Computed values

Ba2Ga2O5 (Imma) by r2SCAN (remark: doubtful) -> hole mass (harmonic mean over directions) 1.877 m_e